Calculated properties

- gaseous GeH3(NHtBu), name: (tert-butylamino)germane: binary-encounter-Bethe (BEB) theory on G0W0 levels//ωB97X-D3(BJ) (remark: not checked against measurements) kiz (Maxwellian, Te = 2 eV) 4.3e-16 m³/s, kiz (Maxwellian, Te = 3 eV) 3.6e-15 m³/s, kiz (Maxwellian, Te = 5 eV) 2.5e-14 m³/s, kiz (Maxwellian, Te = 10 eV) 1.3e-13 m³/s
- Nb4N3 (space group #139), interstitial Cr diffusion: r2SCAN Bader charge on Cr in the most stable configuration 0.16 e, magnetic moment of Cr in the lowest-energy state 0 μ_B, ground-state relaxation volume 12.4 Å³, minimum Cr-N distance in the ground state 2.17 Å, minimum Cr-Nb distance in the ground state 2.23 Å
- the reaction Ru(CH2CHCH2)2(cod)* → Ru(cyclo[CCH2CH2CHCHCH2CH2CH])(CH2CHCH2)2* + H* on Ru(0001) precovered with 7.5 CO per nm², 1.59 nm² cell, cod: 1,5-cyclooctadiene: RPBE//rev-vdW-DF2 (remark: the barrier may be too high, as the path starts above the reactants' lowest state; the clean surface's value is doubtful) ETS(covered) − ETS(clean), both relative to the gas phase 2.42 eV
- single Cs atom on freestanding monolayer 1H-WS2 with an O_S substitutional defect in the upper face: rev-vdW-DF2 on r²SCAN+rVV10 geometries (remark: the same calculation in r2SCAN+rVV10 missed its lab check) E_sheet + E_free atom − E_sheet+atom at the most stable site 1.88 eV, transition-state energy relative to the isolated atom, for passage through the sheet 12.30 eV, energy of the lowest-energy site referenced to the adatom on the pristine sheet -0.50 eV, transition-state energy for passing through the sheet, relative to an adatom on the pristine sheet 13.68 eV
- a 2-atom Ru cluster on fluorinated α-Al2O3(0001), with 15.3 bridging F per nm², lowest form found, unreacted with the surface: PBEsol (remark: the same calculation in r2SCAN+rVV10 missed its lab check) binding energy per atom relative to isolated adatoms (positive = bound) 2.24 eV, ΔE for detaching one adatom to infinite separation on the surface 4.48 eV, energy per atom relative to the bulk metal 5.51 eV, Eb = (E_slab + n E_atom − E_cluster/slab)/n 2.26 eV
- HfSi2 (space group #63), unsupported 0.47-nm-thick nanosheet with (110) faces, made, 8 atomic layers, symmetric Si termination, as-cut d12 = 0.38 Å to the subsurface Si layer, T = 300 K, I ∥ [001]: PBEsol + non-self-consistent spin-orbit coupling on rescaled r²SCAN geometries (remark: not checked against measurements) width-normalized ballistic conductance at ΔEF = -0.2 eV 3.61 G₀/nm, width-normalized ballistic conductance at ΔEF = -0.1 eV 3.87 G₀/nm, width-normalized ballistic conductance at ΔEF = +0.1 eV 5.11 G₀/nm, width-normalized ballistic conductance at ΔEF = +0.2 eV 4.94 G₀/nm
- amorphous indium gallium zinc oxide with an atomic ratio of In:Ga:Zn = 5:1:6, O atom (neighbours Zn at 1.96 Å (which has 5 O), In at 2.09 Å (5 O), In at 2.14 Å (5 O), In at 2.40 Å (6 O)), defect-free, quenched sample 7, rearranged to a lower-energy structure, broadened by 1 eV, energy axis aligned to the experimental ZnO peak: LAK with a full core hole on r²SCAN geometries (remark: not checked against measurements; a learned potential made the glass) O K-edge XAS peak cross-section (1st of 5 peaks) 0.72 Mb, peak absorption cross section at the oxygen K edge (2nd peak out of 5) 0.75 Mb, oxygen K-edge X-ray absorption cross section at peak 3 of 5 0.60 Mb, photoabsorption cross-section σ at O K-edge peak 4 of 5 0.44 Mb, photoabsorption cross-section σ at O K-edge peak 5 of 5 0.35 Mb
- gas-phase ion-pair formation e⁻ + SeCl(NHtBu) → SeCl⁻ + NHtBu⁺ (rearranged) + e⁻: PBE0-D3(BJ)//ωB97X-D3(BJ) (remark: not checked against measurements) 0 K thermochemical threshold energy 5.12 eV